Computed values

Task: estimate the HSE06 on r²SCAN geometries result for an O atom (bonded to 2 In and 1 Zn; 3.20 Å from the defect) at interstitial H (charge -1; as a hydroxyl; nearest metals Ga at 2.3 Å, Zn at 2.4 Å, In at 2.6 Å, Zn at 2.9 Å and In at 3.0 Å) in a-InGaZnO₄ at a low density of 4.75 g/cm³ (remark: such values missed their lab check; a learned potential made the glass; metals trap two of the electrons, and in HSE06 such forms are almost never as stable as charge +1).
Answer: quadrupole coupling C_Q of ¹⁷O 5.59 MHz